Task: estimate the LDA on r2SCAN+rVV10 geometries result for a free-standing ($\bar{1}$11) slab of monoclinic (P21/c) HfO$_{2}$ with 6 cation layers (2 H$_{2}$O on each face, 2 Gd_Hf + 1 V_O per 44 Å² cell, dopants mid-film) (remark: not checked against measurements).
Answer: energy of solution of bixbyite Gd$_{2}$O$_{3}$ with formation of monoclinic HfO$_{2}$ 0.691 eV per Gd